crystal & space group & system & method & remark & result \\
\hline
hafnium & P6$_3$/mmc & cubic stacking inclusion, four layers thick, on (0001), upper and lower faces combined & RPBE on r2SCAN geometries & not checked against measurements & planar fault energy 560 mJ/m² \\
Zr & P63/mmc & inclusion of four cubically stacked layers on (0001), both faces together & LDA on r2SCAN geometries & not checked against measurements & planar fault energy 294 mJ/m² \\
cadmium sulfide & P6$_3$mc & (0001) intrinsic stacking fault with ...ABABCACA... stacking & HSE06 on r2SCAN geometries & - & planar fault energy 12.0 mJ/m² \\
titanium & P6$_3$/mmc & growth-type intrinsic stacking fault (I1) on (0001) & RPBE on r2SCAN geometries & not checked against measurements & planar fault energy 161 mJ/m² \\
tungsten & Im$\bar{3}$m & CTB on (112) & LDA on r2SCAN geometries & not checked against measurements & planar fault energy 731 mJ/m² \\
zinc selenide & F$\bar{4}$3m & CTB on (111), rotation-type twin & HSE06 on r2SCAN geometries & not checked against measurements & planar fault energy 6.4 mJ/m² \\
GaN & P63mc & I1 stacking fault on (0001), with 2×10²⁰ free holes per cm³ & r2SCAN & not checked against measurements & planar fault energy 25.0 mJ/m² \\
silicon carbide & F$\bar{4}$3m & antiphase boundary with (110) as its boundary plane, after a lateral shift from the ideal structure & PBEsol on r2SCAN geometries & not checked against measurements & planar fault energy 2008 mJ/m² \\
C & Fd-3m & twin lamella three spacings thick on (111), both faces together & r2SCAN & not checked against measurements & planar fault energy 245 mJ/m²; unrelaxed fault energy 298 mJ/m² \\
yttrium & P6$_3$/mmc & T2-type planar fault (I3) lying on (0001) & r2SCAN & not checked against measurements & planar fault energy 132 mJ/m²; unrelaxed fault energy 136 mJ/m² \\
(111) ISF in fcc Ag$_{0.917}$Cu$_{0.083}$ solid solution with random site occupancy & - & without solute segregation & r2SCAN & this method missed its lab check & fault energy per unit area 18.0 mJ/m² \\
I2 basal stacking fault on (0001) in an hcp Ru$_{0.917}$Ta$_{0.083}$ random solid solution & - & without solute segregation & r2SCAN & this method missed its lab check & fault energy per unit area 519 mJ/m² \\
indium antimonide & F$\bar{4}$3m & antiphase boundary with (110) as its boundary plane, slid off the ideal structure parallel to the fault plane, biaxially compressed by 2% in that plane & LDA on r2SCAN geometries & not checked against measurements & planar fault energy 206 mJ/m² \\
NiAl & Pm-3m & antiphase boundary on (110), with a shift of 1/2[1-11], after sliding sideways from the ideal structure, under 2% compressive biaxial strain in the plane & r2SCAN & this method missed its lab check & planar fault energy 559 mJ/m² \\
gallium arsenide & F$\bar{4}$3m & (111) intrinsic stacking fault, n-type, carrier concentration 10×10²⁰ cm⁻³ & HSE06 on r2SCAN geometries & not checked against measurements & planar fault energy 38.0 mJ/m² \\
AlAs & F-43m & antiphase boundary on (110), after sliding sideways from the ideal structure, under 2% compressive biaxial strain in the plane & HSE06 on r2SCAN geometries & not checked against measurements & planar fault energy 986 mJ/m² \\
AlN & P63mc & inversion domain boundary of the type IDB* on (10-10), under 3% tensile strain along the plane's normal, counting the work against that constant stress & PBEsol on r2SCAN geometries & not checked against measurements & planar fault energy 209 mJ/m² \\
zinc telluride & F$\bar{4}$3m & twin lamella with a thickness of 3d (d = interplanar spacing) on (111), upper and lower faces combined & LDA on r2SCAN geometries & not checked against measurements & planar fault energy 22.8 mJ/m² \\
(111) ISF in fcc Cu$_{0.917}$Ga$_{0.083}$ solid solution with random site occupancy & - & without solute segregation & RPBE on r2SCAN geometries & the same calculation in r2SCAN missed its lab check & fault energy per unit area 6.1 mJ/m² \\
Cu$_3$Au & Pm$\bar{3}$m & (111) superlattice intrinsic stacking fault, displacement vector 1/3[$\bar{1}$$\bar{1}$2] & r2SCAN & this method missed its lab check & planar fault energy 57.5 mJ/m² \\
beryllium oxide & P6$_3$mc & IDB*-type inversion domain boundary on the (10$\bar{1}$0) plane, 2% biaxial tensile strain in the plane & r2SCAN & not checked against measurements & planar fault energy 140 mJ/m² \\
(111) ISF in fcc Cu$_{0.917}$Ag$_{0.083}$ solid solution with random site occupancy & - & without solute segregation & r2SCAN & this method missed its lab check & fault energy per unit area 45.4 mJ/m² \\
gold & Fm$\bar{3}$m & CTB on (111), 2% biaxial compressive strain in the plane & RPBE on r2SCAN geometries & not checked against measurements & planar fault energy 2.6 mJ/m² \\
silicon & Fd$\bar{3}$m & (111) intrinsic stacking fault, 2% biaxial compressive strain in the plane & PBEsol on r2SCAN geometries & not checked against measurements & planar fault energy 10.2 mJ/m² \\
Ir$_3$Ta & Pm$\bar{3}$m & CTB on (111) & LDA on r2SCAN geometries & not checked against measurements & planar fault energy -17.6 mJ/m² \\
indium nitride & P6$_3$mc & (0001) intrinsic stacking fault with ...ABABCACA... stacking & r2SCAN & this method missed its lab check & planar fault energy 84.0 mJ/m²; unrelaxed fault energy 86.0 mJ/m² \\
germanium & Fd$\bar{3}$m & CTB on (111), n-type, carrier concentration 2×10²⁰ cm⁻³ & HSE06 on r2SCAN geometries & not checked against measurements; the cell has little or no gap & planar fault energy 31.1 mJ/m² \\
intrinsic stacking fault parallel to (111) in randomly alloyed cubic (zinc-blende) Ga$_{0.25}$Al$_{0.75}$Sb & - & without solute segregation & PBEsol on r2SCAN geometries & the same calculation in r2SCAN missed its lab check & fault energy per unit area 25.7 mJ/m² \\
boron nitride & F$\bar{4}$3m & CTB on (111), rotation twin, electron density of 2×10²⁰ /cm³ in the conduction band & PBEsol on r2SCAN geometries & not checked against measurements & planar fault energy 84.5 mJ/m² \\
indium phosphide & F$\bar{4}$3m & antiphase boundary with (110) as its boundary plane, hole-doped to 10×10²⁰ free carriers/cm³, after lateral sliding from ideal registry & LDA on r2SCAN geometries & not checked against measurements & planar fault energy 271 mJ/m² \\
cadmium telluride & F$\bar{4}$3m & antiphase boundary with (110) as its boundary plane, laterally shifted from the ideal geometry, under 2% biaxial tension in the fault plane & r2SCAN & not checked against measurements & planar fault energy 928 mJ/m² \\
cadmium selenide & F$\bar{4}$3m & twin lamella with a thickness of 3d (d = interplanar spacing) on (111), upper and lower faces combined & PBEsol on r2SCAN geometries & not checked against measurements & planar fault energy 3.2 mJ/m² \\